Formula; Symmetry; System; Functional; Result
Zn2CdMgTe4; #121; (110) facet; r2SCAN; surface energy σ 0.31 J m-2
hexagonal BiPO4; #152; -; r2SCAN; calculated direct gap E_g^dir 5.00 eV